Simulation summary

Task: estimate the harmonic transition-state theory on optB88-vdW//rev-vdW-DF2 result for *CH₃OH → *CH₃O + *H on Mo(110) predosed with oxygen to 8.0 atoms nm⁻² (1.12 nm² cell) (remark: the same calculation in rev-vdW-DF2 missed its lab check on clean surfaces' barriers; any barrier to entering the layer is left out).
Answer: base-10 logarithm of the reaction probability per incident gas molecule at 300 °C, if not blocked by the layer -0.3

Q: What does harmonic transition-state theory on rev-vdW-DF2 give for the splitting of surface-bound (CH₃)₃CNH₂ into surface-bound CH₃C(CH₂)(CH₃)NH₂ and one H adatom on Ru(0001) with C6H5C2H5 preadsorbed at an areal density of 1.3 nm⁻² (1.59 nm² cell, PhEt: ethylbenzene) (remark: this method missed its lab check on clean surfaces' barriers; any barrier to entering the layer is left out; may be too fast, as any rise to the separated fragments isn't counted)?
A: The base-10 logarithm of the reaction probability per incident gas molecule at 300 °C, if not blocked by the layer is -0.1.